Simulation summary

reaction Ir(C2H4)2(acac)* → Ir(C2H4)(acac)* + C2H4* on Ir(111) precovered with 15.5 Zn per nm², 1.61 nm² cell, acac: acetylacetonate by r2SCAN+rVV10//rev-vdW-DF2 (remark: the same calculation in rev-vdW-DF2 missed its lab check on clean surfaces' barriers; it binds differently on the clean surface; the clean surface's value is doubtful) => transition-state energy relative to that on the clean surface, both referenced to the gas phase 2.37 eV
bond cleavage in CH₃CH₂OH* yielding CH₃CH₂O* and H* on the (110) facet of Mo after preadsorption of 2.3 C5H4Et per nm², 1.75 nm² cell by RPBE//rev-vdW-DF2 (remark: it binds differently on the clean surface; the clean surface's cell may differ in width) => transition-state energy relative to that on the clean surface, both referenced to the gas phase 0.74 eV